Computed values

When [Mo(C$_6$H$_5$O$_7$)(H$_2$O)$_3$](aq) (octahedral, quartet, ligand bound by 1 alcohol O and 2 carboxyl O, protonated at carboxyl O; ligand, in any protonation state: citrate) is calculated with B3LYP-D4/C-PCM with 12 explicit outer waters, the mean d(Mo–O_alcohol) is 2.057 Å, the avg. d(Mo–O_carboxyl) is 2.088 Å, the mean molybdenum–oxygen distance for inner-sphere water ligands is 2.170 Å, the no. of H-bonds donated to outer H₂O is 6 and the n$_{HB}$ accepted from outer-shell waters is 7.